compound	symmetry	system	theory	remark	result
rhombohedral CaCu4In2Sn	No. 166	-	HSE06	-	ΔH_f -0.08 eV atom⁻¹
rhombohedral C4Cl3CoO4Ge	No. 146	at a pressure of 2 GPa	r2SCAN+D3(BJ)	-	average volume per atom 16.8 Å^3/atom
monoclinic HfZr2TaSe8	No. 10	-	optB88-vdW	-	DOS within ~0.4 eV of E_F 0.315 states/eV per atom
orthorhombic Ag3Sb2	No. 72	-	MACE-MPA-0 (machine-learned potential)	without LO-TO splitting	highest optical phonon frequency at Γ 146 cm⁻¹
TiSnTeS3	-	sheet	GGA-PBEsol	-	calculated band gap E_g 0.00 eV
triclinic Cu4ZnAl	No. 2	-	r²SCAN	-	DOS within ~0.2 eV of E_F 0.253 states/eV per atom
HgMoO4	P2/c	-	r²SCAN	-	⟨d_NN⟩ (Hg site, 6-fold coordination) 2.388 Å
tetragonal Zn4NiCuGa2	No. 123	-	r²SCAN	-	lattice parameter along the a axis 4.682 Å; length of lattice vector c 5.071 Å; mass density 7.817 g/cm3; average nearest-neighbor distance ⟨d_NN⟩ 2.525 Å
tetragonal HfTa3Nb2Ru6	No. 99	-	GGA-PBEsol	without LO-TO splitting	highest optical phonon frequency at Γ 215 cm⁻¹
monoclinic In2Al4AsPSb4	No. 8	+1.12% [001]/[010] shear strain	HSE06	-	calculated direct gap E_g,dir 0.304 eV
orthorhombic Pt2CuAl	No. 47	-	TM	-	ΔH_f -0.67 eV atom⁻¹
yavapaiite-type SrGeP2O8	No. 12	-	LAK	-	average electron effective mass 0.56 m_e
Cd3Hg2Se2Te3	Cm	+0.8% biaxial strain in the (001) plane	GGA-PBEsol	doubtful: it relaxed to a cell whose proportions differ from the given one's by over 8%	calculated band gap E_g 0.00 eV
trigonal Hg3Zn3S4Se2	No. 156	-	LDA	doubtful: it includes the strain energy of another functional's geometry	ΔH_f -0.45 eV atom⁻¹
orthorhombic CoAl2TeO8	No. 65	-	SevenNet-l3i5 (machine-learned potential)	-	compression modulus 171 GPa
cubic MnAu2Sn	No. 225	-	AM05	-	DOS within ~0.2 eV of E_F 0.295 states/eV per atom; average electron speed at the Fermi level 8.398 10⁵ m/s; near-E_F spin polarization -41.76 %; maximum local spin moment 4.157 μB
orthorhombic MgAgCd2Te4	No. 40	-	HSE06	-	ΔH_f -0.50 eV atom⁻¹
La5CoSn	P4/mmm	-	revTPSS	-	DOS within ~0.2 eV of E_F 1.233 states/eV per atom
trigonal Co2PtNi3	No. 156	-	EAM (force field)	-	average volume per atom 11.6 Å^3/atom
monoclinic ZrTi2GeO8	No. 8	at a pressure of 5 GPa	GGA-PBEsol	doubtful	directionally averaged hole effective mass (harmonic mean) 4.932 m_e
cubic NbMn2Ga	No. 225	using the MoMn2Ga cell parameters	r2SCAN+rVV10	-	DOS within ~0.2 eV of E_F 0.658 states/eV per atom; average electron speed at the Fermi level 3.640 10⁵ m/s; near-E_F spin polarization 2.26 %; maximum local spin moment 3.263 μB
TiSi4C5	R3m	-	GFN1-xTB (tight binding)	-	average volume per atom 11.3 Å^3/atom
Ti3ZrS3Se5	Cm	-	rev-vdW-DF2	-	average volume per atom 21.4 Å^3/atom
tetragonal ZrMoNi2Si4	No. 99	-	HSE12	-	calculated band gap E_g 0.00 eV